formula; symmetry; system; functional; volume [Å³ per atom]
NiAl2; I4/mmm; +1% (001) biaxial strain; DFT (PBEsol); 13.3
BeGa2O4; P21/m; +1.2% biaxial strain in the (001) plane; r2SCAN meta-GGA; 11.4